Computed values

According to LDA, ordered AlP0.25Sb0.75 (space group Pmm2) has a theoretical minimum direct band gap of 0.610 eV. At the HSE06@PBE level, RbSr2AsI2 (space group P-6m2) shows a theoretical minimum direct band gap of 1.516 eV. At the HSE06@PBE level, a 2D slab of SnSe2 (in-plane ε_xx = ε_yy = -1.2%) shows a theoretical minimum direct band gap of 1.744 eV. At the HSE06 level, NaBaCeAsO6 (space group F-43m) ((001) biaxial strain, ε = -4.5%) shows a theoretical minimum direct band gap of 4.146 eV.